amorphous InGaZnO4 of low density (5.24 g/cm³), O atom (bonded to 2 In and 1 Zn; 3.55 Å from the defect) at an O vacancy holding two H (charge 0; as two H on metals; the missing O was bonded to 2 In and 2 Zn; nearest metals In at 1.9 Å, In at 2.2 Å, Zn at 2.3 Å, Zn at 2.3 Å and Ga at 3.4 Å)
functional: LAK on r2SCAN geometries
remark: such values missed their lab check; a learned potential made the glass
¹⁷O C_Q: 4.54 MHz